Simulation summary

HSE06 ΔSCF on r2SCAN+rVV10 geometries gives an N atom (in C8H25N4Sn; bonded to 2 C and Sn, and to Hf of the surface) of reacted Sn(NMe2)4 (turned into C8H25N4Sn (with H from the slab, on Hf and N)) on aminated m-HfO2(001) with 3.8 bridging NH2/nm² and 3.8 bridging OH/nm² (adsorbate coverage of 0.95 per nm²) (remark: its lab check passed, but had no case like this; the surface is metastable, as it has a lower form; other products may be lower) a core-level N 1s binding energy (from the vacuum level of the adsorbate-free surface, calibrated to one measured line) of 402.47 eV.
transition-state theory on r2SCAN+rVV10 predicts that an individual Ti adatom on Ir(111) at +3% (tensile) in-plane biaxial strain (remark: not checked against measurements; the program warned about an electronic state) has a rate per path of hopping in the easiest direction (25 °C) of 65000 s⁻¹, a rate per path of hopping in the easiest direction (100 °C) of 2.3e+06 s⁻¹, a rate per path of hopping in the easiest direction (250 °C) of 1.4e+08 s⁻¹ and a rate per path of hopping in the easiest direction (400 °C) of 1.3e+09 s⁻¹.
HSE06-D3(BJ)//r2SCAN+rVV10 predicts that a neutral In atom on Si's site in clean Si(001)-2×1, strained by −3.0% in its plane (2.22 nm² cell) (remark: r2SCAN+rVV10 missed its lab check; includes a rearrangement of the surface; its electronic state is in doubt; may include the trapping of the dopant's carrier) has a segregation energy from the ninth atomic layer to the fourth atomic layer (under a dimer row) (negative if favourable) of -0.42 eV.
r2SCAN-D4//ωB97X-D3(BJ) predicts that the post-reaction complex of the gas-phase protolysis InF3 + PH3 → In(PH2)F2 + HF (total electron spin 0) (remark: not checked against measurements) has an enthalpy at 298 K relative to the separated reactants of -98.2 kJ/mol.
DFT (r2SCAN) gives vacancy-mediated migration of Fe in hexagonal tantalum diboride [P6/mmm, No. 191] (substitutional on the Ta site, paired with V_Ta) (remark: this method missed its lab check; the ideal crystal is unstable in this method; an upper bound) an activation energy of diffusion at a fixed vacancy concentration of 4.94 eV.
r2SCAN molecular dynamics gives the recoil ejection of MoF from the surface of initially clean Mo(110) with 7.2 F atoms added per nm² (MoF kicked as a unit along the outward surface normal, shared ligands included, bound by 10 Mo-Mo, 1 Mo-F and 2 F-Mo bonds, Mo 1.40 Å below the topmost atom, 0.84 nm² supercell, T = 0 K, one 9.206 eV recoil trajectory) a greatest force pulling the MoF back of 4.85 eV/Å, a rise of the MoF at the greatest force of 0.81 Å, an angle of its flight from the normal (as the MoF comes clear) of 42 degrees, a kinetic energy of its lateral motion (as the MoF comes clear) of 0.17 eV, a kinetic energy of its rotation and vibration (as the MoF comes clear) of 0.54 eV and a kinetic energy of the slab (as the MoF comes clear) of 0.60 eV.
DFT-PBEsol gives cubic boron phosphide [F-43m, No. 216] (under (111)[1-10] shear, all other stress components relaxed) (remark: the same calculation in r2SCAN missed its lab check) an ideal shear strength (first peak of the true stress) of 26.8 GPa.
r2SCAN+rVV10 predicts that the reaction O-NbF4* + H2O → O-NbF3(OH)* + HF (co-reactant's ligand exchange; following O-H* + NbF5 → O-NbF4* + HF; the grafted Nb is bonded to one O and one OH of the surface) on α-cristobalite SiO2(101) with a single-silanol density of 4.9 nm⁻² (1.63 nm² supercell) has a length of the new Nb-O bond in the product of 1.94 Å and a length of the new H-O bond in the product of 0.97 Å.
r2SCAN+rVV10 predicts that a ferroelectric Pca2_1 Hf0.5Zr0.5O2(001) film sandwiched between W(110) electrodes under short-circuit conditions (8 cation planes thick, ordered alloy, bcc W strained to the oxide's in-plane lattice, abrupt single-domain model, P relative to fluorite (cubic), top W electrode with its interface plane replaced by Nb) (remark: not checked against measurements) has a difference between the polarities in the two interfaces' mean electron barrier (polarized up minus down) of -0.26 eV, an energy difference between the polarities (polarized up minus down) of 0.72 J/m² and a voltage on the top electrode that makes both polarities equally stable (to first order) of -0.62 V.
PBE0-D3(BJ)//ωB97X-D3(BJ) predicts that the gas-phase dissociative ionization e⁻ + InH(NMe2) → InH + NMe2⁺ (rearranged) + 2 e⁻ (remark: not checked against measurements) has a thermochemical threshold energy at 0 K of 6.94 eV.
r2SCAN+rVV10 gives the reaction Si-H* + Y(MeCp)3 → Si-Y(MeCp)2* + MeCpH (ligand exchange on a hydrogen-ended surface) on H/Si(100)-(2×1) with one H at each end of every dimer (1.18 nm² supercell) (remark: its k-points omit Γ, so the gap may be too wide) a highest occupied level of the slab (before the step, relative to vacuum) of -5.26 eV, a lowest unoccupied level of the slab (before the step, relative to vacuum) of -3.56 eV and a highest occupied level of the slab (after the step, with any gaseous product gone, relative to vacuum) of -4.30 eV.
DFT (r2SCAN) gives a Zn atom (bonded to 4 O; 3.52 Å from the defect) at interstitial H (charge -1; as H on metal; nearest metals In at 1.8 Å, Zn at 2.1 Å, Ga at 2.7 Å, Zn at 3.1 Å and Ga at 3.5 Å) in amorphous multicomponent oxide with In, Ga and Zn cations in a mole ratio of 3:2:1 (remark: such values missed their lab check; a learned potential made the glass; usually not the lowest form at this charge) a quadrupole coupling C_Q of ⁶⁷Zn of 23.5 MHz and a field-gradient asymmetry η of 0.35.
rev-vdW-DF2 predicts that an adlayer of dmap on Al-terminated Ni2Al3(10-11) (1.93 nm² cell, dmap: 1-dimethylamino-2-propoxide) (remark: not checked against measurements; a forced packing, past saturation) has a mean formation energy per adsorbate (4.7 per nm², against CH4(g), H2O(g), NH3(g) and H2(g)) of 3.37 eV.
PBEsol ΔSCF on r2SCAN+rVV10 geometries gives a C atom (bonded to O and 2 C, and to Ge of the surface) of intact adsorbed acetone on clean Ge(100)-p(2×2) surface with asymmetric dimers (adsorbate coverage of 0.78 per nm²) a core-level C 1s binding energy (from the vacuum level of the adsorbate-free surface, calibrated to one measured line) of 290.01 eV.
DFT (r2SCAN) gives polar orthorhombic (Pca21) ZrO2 with Sc on 3.12% of the cation sites and V on 3.12% of the cation sites (stress-free, one quasi-random Zr30ScVO64 cell, uniform polarization reversal with the polar and spacer layers swapping roles) (remark: not checked against measurements) a switching barrier of 27.5 meV per formula unit, an energy of the reversed state relative to the start, with the dopants left in place of -1.1 meV per formula unit and a spontaneous polarization (half the charge switched along c) of 46.3 μC/cm².
LAK on r2SCAN geometries predicts that an O atom (bonded to 3 Ga; 3.70 Å from the defect) at an O vacancy (charge 0; the missing O was bonded to 1 In, 1 Ga and 1 Zn; nearest metals Ga at 1.6 Å, Zn at 1.8 Å, In at 2.5 Å, Zn at 3.2 Å and Ga at 3.3 Å) in amorphous multicomponent oxide with In, Ga and Zn cations in a mole ratio of 1:2:1 (remark: such values missed their lab check; a learned potential made the glass) has a quadrupole coupling C_Q of ¹⁷O of 4.90 MHz.
rev-vdW-DF2 on r2SCAN+rVV10 geometries predicts that the reaction Ti-O + CH3OH → Ti-OCH3 + H-O of one molecule with one Ti-O bond in TiO2 glass (one site chosen for a low-lying TS, d(Ti–O) = 2.08 Å, ∠Ti–O–Ti = 143°, 5 O on the attacked Ti, 2 Ti on the leaving O) (remark: barely checked against measurements; a learned potential made the glass; other bonds change too; probably about 0.2 eV too low, to judge by coupled cluster on molecules; the search is unsure in glasses with a metal; the attacked bond doesn't fully break) has a transition-state energy (relative to the free gas and the empty glass) of 0.31 eV and an activation barrier (from the molecule's lowest state beside the bond) of 0.19 eV.
r2SCAN-D4/SMD//B3LYP-D4 gives the oxidation reaction of Ge(SiH3)3-SiH3 (cluster representation of SiGe) at its Ge–Si bond with the aqueous H2O2/F⁻ system (1 mol dm⁻³ preassociated etchant, 3 further water molecules treated explicitly, oxidation in more than one elementary step) (remark: this method missed its lab check; the change with temperature is unreliable; ωB97M-V's barriers for Ge and SiGe are far above those from measured etch rates) a log10 of the Eyring rate per bond in s⁻¹ (80 °C, 1 mol/L of preassociated etchant) of 3.2.
DFT (r2SCAN) gives an In atom (bonded to 5 O; 3.61 Å from the defect) at an O vacancy holding two H (charge 0; as two H on metals; the missing O was bonded to 2 Ga; nearest metals Ga at 1.7 Å, Ga at 1.9 Å, Ga at 2.6 Å, In at 3.4 Å and In at 3.5 Å) in amorphous indium gallium oxide with an atomic In:Ga ratio of 1:2 (remark: not checked against measurements; a learned potential made the glass; includes a lasting rearrangement of the glass; with the core hole its sign may differ) an initial-state In 1s binding-energy shift (relative to its element's mean in the defect-free film) of 0.59 eV and an initial-state In 1s binding-energy shift (relative to the same atom without the defect) of -0.04 eV.
r2SCAN+rVV10 predicts that a single HfOBr2 sheet adopting the NbOI2 crystal structure (optimized from a polar starting geometry) (remark: it has no polar well; another form is lower than the polar one) has a lattice constant along the metal-oxygen chain axis of 3.931 Å, a lattice constant along the halogen-bridged axis of 7.673 Å and a metal dimerization (long minus short metal-metal distance across the halogen bridges) of 0.000 Å.
BEEF-vdW + harmonic transition-state theory on rescaled rev-vdW-DF2 geometries and vibrations predicts that inward diffusion of P at the Si-terminated PtSi(011) surface (axes b < a < c, 1.3 P atoms/nm², from its most stable site on the surface to that up to 2.37 Å deep) (remark: not checked against measurements; the saddle leads to a state with a displaced host atom) has a log10 of the rate constant in s⁻¹ (200 °C) of -16.6, a log10 of the rate constant in s⁻¹ (300 °C) of -11.6 and a log10 of the rate constant in s⁻¹ (400 °C) of -8.0.
hybrid DFT (HSE06) gives interstitial hydrogen near the GeO2/Ge(001) heterointerface (0.1 Å into the Ge from interface 2, bonded to 1 O at charge +1, bonded to 1 O at charge -1) (remark: one site in one model) a net spin moment (charge state +1) of 0.00 μB, a length of the H atom's shortest bond, to O (charge state +1) of 0.969 Å and an intrinsic atomic orbital (IAO) charge of the H atom (charge state +1) of 0.43 e.
DFT (r2SCAN) predicts that a Ga vacancy near the interface of SiO2 on the polar faces of GaN (0.6 Å into the GaN from interface 1, the Ga face, (0001), of GaN against SiO2, at a site bonded to 3 N + 1 O) (remark: one site in one model; a metastable level in HSE06; includes a wider rearrangement of the stack; the carrier is trapped on other atoms nearby; not converged with the cell's size; the same calculation in HSE06 missed its lab check) has a transition level above valence band of GaN (+3/+2) of 0.74 eV.
RPBE//rev-vdW-DF2 predicts that the reaction AlH3(N(CH3)3)* → AlH2(N(CH3)3)* + H* on Al/Ni-terminated NiAl(110) precovered with 3.0 (EtCp) per nm² (surface cell area 1.64 nm²) (remark: any barrier to entering the layer is left out) has an energy of the transition state relative to the gas-phase reactant of -0.04 eV.